Simulation summary

Compound & Space group & Case & measured & Functional & Result \\
\hline
UZr3N4 & No. 13 & temperature: 1600 & - & PET-OMat, by classical dynamics at 300 K & linear thermal expansion coefficient at 300 K from molecular dynamics with a universal interatomic potential 8.7 ppm/°C \\
Cd3O2S & No. 9 & - & - & r2SCAN meta-GGA & magnetic moment 0.0 Bohr magnetons per atom \\
RuRh7 & No. 225 & - & - & r2SCAN meta-GGA & mean atomic volume 14 Å3/atom \\
Li2In2GeSe6 & No. 9 & - & density 4.642 g/cm³ (monoclinic, X-ray density) & r2SCAN+rVV10 & volumetric mass density 4.62 g/cm^3; energy relative to competing phases 4 meV per atom; E_coh 3.43 eV/atom \\